First-principles data

## RhAsSe (#29)
hybrid DFT (HSE06) results
calculated smallest direct gap: 2.008 eV

## MgZrO3 (R-3c)
r2SCAN+D3(BJ) results
calculated smallest direct gap: 4.750 eV

## Al2SnSe (I-42d), +3% biaxial strain in the (110) plane
TM results
calculated smallest direct gap: 1.005 eV

## CsNa2RhCl6 (#148)
hybrid DFT (HSE06) results
calculated smallest direct gap: 3.751 eV

## YAgSeS (#156), (0001)-plane biaxial strain: +1%
BLYP results
calculated smallest direct gap: 1.726 eV

## Na2CsNbO4 (#121), (001)-plane biaxial strain: -2%
BLYP+D3(BJ) results
calculated smallest direct gap: 4.127 eV

## SbAsS2F2 (#31)
r2SCAN+D3(BJ) results
calculated smallest direct gap: 1.634 eV

## K4InI3Br2 (#12), +1% axial strain in the [010] direction
DD-r2SCANH results
calculated smallest direct gap: 4.658 eV

## BeZn4S5 (#119), (001)-plane biaxial strain: +1.2%
hybrid DFT (HSE06) results
calculated smallest direct gap: 3.654 eV
energy relative to the unstrained cell: 1.726 meV/atom
mean in-plane stress, positive in tension: 1.214 GPa

## KSrP (F-43m)
hybrid DFT (HSE06) results
calculated smallest direct gap: 2.251 eV

## ZnSiP2 (zinc silicon diphosphide) (#33)
sX-LDA results
calculated smallest direct gap: 1.896 eV
expt.: ZnSiP2 (I-42d): smallest direct gap 2.96 eV (298 K)

## ordered HgSn0.5Ge0.5P2 (#82)
DFT (r2SCAN) results
calculated smallest direct gap: 0.175 eV

## Ba2TeH2 (#164), at 8 GPa
HISS results
calculated smallest direct gap: 2.721 eV

## Mg2CdZnO4 (I-42m), +2.4% biaxial strain in the (001) plane
AM05 results
calculated smallest direct gap: 1.476 eV

## ordered Mg0.4Cd0.6Se (#119)
DD-r2SCANH results
calculated smallest direct gap: 2.800 eV

## KHBr2 (I4/mcm)
DFT (PBEsol) results
calculated smallest direct gap: 4.449 eV